r²SCAN predicts that CuGe2Ni7Si2 (Pm, monoclinic) has a mass density of 8.32 g/cm^3, a decomposition energy ΔEd (compound minus competing phases) of 44 meV per atom, a cohesive energy of 4.80 eV atom⁻¹ and a total DOS at the Fermi energy of 0.44 per eV per atom.

r2SCAN+rVV10 gives C4MgOSi4 (P3m1, trigonal) a mass density of 3.28 g/cm^3, a decomposition energy ΔEd (compound minus competing phases) of 20 meV per atom and a cohesive energy of 6.32 eV atom⁻¹.

r2SCAN+rVV10 gives LaTh2ON3 (R-3m) a mass density of 9.25 g/cm^3, a decomposition energy ΔEd (compound minus competing phases) of 10 meV per atom and a cohesive energy of 7.19 eV atom⁻¹.

r2SCAN+D4 gives SiTeS (P21/c) a mass density of 3.51 g/cm^3 and a decomposition energy ΔEd (compound minus competing phases) of 26 meV per atom.

r²SCAN gives Bi4C6Cs2Ta2Zr7 (P-1, triclinic) a mass density of 7.71 g/cm^3, a decomposition energy ΔEd (compound minus competing phases) of 76 meV per atom, a cohesive energy of 6.07 eV atom⁻¹ and a total DOS at the Fermi energy of 0.39 per eV per atom.

r²SCAN predicts that N8Ti7 (P4/mmm, tetragonal) has a mass density of 4.94 g/cm^3, a cohesive energy of 6.48 eV atom⁻¹ and a total DOS at the Fermi energy of 0.346 per eV per atom.

r²SCAN predicts that C2NSm2Ta (P-3m1, trigonal) has a mass density of 9.92 g/cm^3, a decomposition energy ΔEd (compound minus competing phases) of 81 meV per atom and a total DOS at the Fermi energy of 0.16 per eV per atom.

r²SCAN gives CrSnW (P4/nmm, tetragonal) a mass density of 10.52 g/cm^3, a decomposition energy ΔEd (compound minus competing phases) of 262 meV per atom, a cohesive energy of 4.64 eV atom⁻¹ and a total DOS at the Fermi energy of 0.35 per eV per atom.

HSE06+D3 predicts that SiTe2Th2 (R-3m, rhombohedral) has a mass density of 7.72 g/cm^3 and a decomposition energy ΔEd (compound minus competing phases) of 269 meV per atom.

r²SCAN gives Be2GaN4P (Pc, monoclinic) a mass density of 4.21 g/cm^3, a decomposition energy ΔEd (compound minus competing phases) of 8 meV per atom and a cohesive energy of 5.16 eV atom⁻¹.

r²SCAN gives Mg29Hf6BiN4 (P3m1) a mass density of 4.11 g/cm^3, a decomposition energy ΔEd (compound minus competing phases) of 40 meV per atom, a cohesive energy of 3.11 eV atom⁻¹ and a total DOS at the Fermi energy of 0.37 per eV per atom.

rev-vdW-DF2 gives PdGe2Te2I2Br2 (P-3m1) a mass density of 5.58 g/cm^3 and a decomposition energy ΔEd (compound minus competing phases) of 44 meV per atom.

r²SCAN predicts that Gd8V7O24 (P-1) has a mass density of 7.32 g/cm^3 and a decomposition energy ΔEd (compound minus competing phases) of 27 meV per atom.

r2SCAN+rVV10 gives MoRuV2 (Fm-3m, cubic) a mass density of 9.09 g/cm^3, a decomposition energy ΔEd (compound minus competing phases) of -26 meV per atom, a cohesive energy of 5.95 eV atom⁻¹ and a total DOS at the Fermi energy of 0.35 per eV per atom.

r²SCAN predicts that AlBMgO5Zn (Pbam, orthorhombic) has a mass density of 4.23 g/cm^3, a decomposition energy ΔEd (compound minus competing phases) of 42 meV per atom and a cohesive energy of 5.71 eV atom⁻¹.

r2SCAN+rVV10 gives HfIn2SiTe (P4/nmm, tetragonal) a mass density of 8.13 g/cm^3, a decomposition energy ΔEd (compound minus competing phases) of 75 meV per atom, a cohesive energy of 4.31 eV atom⁻¹ and a total DOS at the Fermi energy of 0.28 per eV per atom.

r²SCAN predicts that Sc2Ti2N3 (R-3m) has a mass density of 4.57 g/cm^3, a decomposition energy ΔEd (compound minus competing phases) of 46 meV per atom, a cohesive energy of 6.37 eV atom⁻¹ and a total DOS at the Fermi energy of 0.38 per eV per atom.

r²SCAN predicts that CoCu5H6Ni5Zn (Pmmm, orthorhombic) has a mass density of 8.40 g/cm^3, a decomposition energy ΔEd (compound minus competing phases) of 50 meV per atom, a cohesive energy of 3.49 eV atom⁻¹ and a total DOS at the Fermi energy of 0.35 per eV per atom.

r2SCAN+rVV10 gives SnBi (P63/mmc) a mass density of 7.31 g/cm^3, a decomposition energy ΔEd (compound minus competing phases) of 68 meV per atom, a cohesive energy of 2.94 eV atom⁻¹ and a total DOS at the Fermi energy of 0.13 per eV per atom.

r2SCAN+rVV10 gives As6Ba9O25 (P1, triclinic) a mass density of 5.65 g/cm^3, a decomposition energy ΔEd (compound minus competing phases) of 36 meV per atom and a cohesive energy of 5.23 eV atom⁻¹.

r²SCAN predicts that LiNa5O10S2 (I4mm, tetragonal) has a mass density of 2.59 g/cm^3 and a cohesive energy of 4.09 eV atom⁻¹.

r2SCAN+rVV10 predicts that TlPt2Se3 (P-3m1) has a mass density of 10.00 g/cm^3, a decomposition energy ΔEd (compound minus competing phases) of -63 meV per atom and a cohesive energy of 4.28 eV atom⁻¹.

r²SCAN gives Cu3HRh (P4/mmm, tetragonal) a mass density of 9.52 g/cm^3, a decomposition energy ΔEd (compound minus competing phases) of 24 meV per atom, a cohesive energy of 3.88 eV atom⁻¹ and a total DOS at the Fermi energy of 0.50 per eV per atom.

r²SCAN predicts that As16S16ScTa24 (Pm, monoclinic) has a mass density of 9.85 g/cm^3, a decomposition energy ΔEd (compound minus competing phases) of 55 meV per atom, a cohesive energy of 5.96 eV atom⁻¹ and a total DOS at the Fermi energy of 0.24 per eV per atom.